hybrid DFT (HSE06) gives O interstitial defect in amorphous InGaZnO$_{4}$, cooling rate = 270 K/ps (at a site where it rests at charge 0 as a peroxide ion, with O bonded to Ga at 1.98 Å, Ga at 2.12 Å, and O bonded to In at 2.09 Å, In at 2.22 Å) (remark: a learned potential made the glass; not checked against measurements, and a related check on crystals missed; one site in one model) an ε(0/2-) − E$_{v}$ of 1.07 eV.
DFT (r2SCAN) predicts that Si on In's site at the In core of the 90° Shockley partial in InP (F-43m) (Burgers vector 1/6⟨112⟩, line along ⟨110⟩, glide plane (111), core structure: glide set, with the double-period reconstruction, one defect per 16.7 Å of line) has a shortest interatomic distance from Si in the bulk crystal (charge state +1) of 2.31 Å and a net charge on the silicon atom from Löwdin population analysis, for the bulk defect with total charge +1 of 0.48 e.
RPBE on rescaled rev-vdW-DF2 geometries gives In in place of one Nb atom 0.7 Å below the Si-terminated NbSi2(10-12) surface (In relaxes off the site) (remark: the same calculation in rev-vdW-DF2 missed its lab check on pure metals) a ΔE for host + InH$_{3}$(g) → host with In in place of one Nb + 3/2 H$_{2}$(g) + Nb(s) of -0.27 eV and an E$_{seg}$ (vs. equivalent site 4.1 Å deep, negative when this site is preferred) of -2.80 eV.
DFT (r2SCAN) gives an In atom (bonded to 5 O; 3.64 Å from the defect) at an O vacancy holding one H (charge +1; as H on metal; the missing O was bonded to 4 Zn; nearest metals Zn at 1.9 Å, Zn at 2.0 Å, Zn at 2.0 Å, Zn at 2.8 Å and Zn at 3.1 Å) in amorphous In-Zn oxide (In:Zn = 1:5) (remark: such values missed their lab check, which had only other elements; a learned potential made the glass) a QCC C_Q for In-115 of -186 MHz and an EFG asymmetry parameter η of 0.73.
r²SCAN-D4//PBE0-D3(BJ) predicts that the gas-phase reaction As(OiPr)3 → AsH(OiPr)2 + Me2CO (remark: not checked against measurements) has a ΔrH(298 K) of 95.3 kJ mol⁻¹.
RPBE-D3//r²SCAN+rVV10 predicts that InMe3 adsorbed on fluorinated rutile SnO2(110), with 4.7 terminal F and 4.7 bridging F per nm² (coverage 0.78 per nm², reacted: split into InC2H6 (on F) and CH3 (on F), 1 In-C bond opened) (remark: not checked against measurements; electrons probably enter the slab's conduction band, so it's sensitive to the cell and method; depends on the slab's thickness) has an energy of reactive adsorption from the gas phase, negative for exothermic adsorption of -2.57 eV.
rev-vdW-DF2 predicts that the formation of 2 CCC* from open-chain C6* on the Mo(321) slab (chain-C6: a chain of bare carbon atoms) (remark: this method missed its lab check) has a barrier height from the adsorbed reactant to the transition state of 0.90 eV.
r²SCAN + a Boltzmann size-effect model gives MgNiGe (Pnma, orthorhombic) ((100)-oriented single crystal, current in the (100) plane at 90° to [010], completely diffuse boundary scattering at the surfaces) (remark: not checked against measurements; its bulk resistivity comes from a calculation that missed its lab check) a resistivity of a 5 nm wide square wire at 295 K of 45.1 μΩ·cm, a resistivity of a 10 nm wide square wire at 295 K of 31.2 μΩ·cm and a resistivity of a 20 nm wide square wire at 295 K of 23.9 μΩ·cm.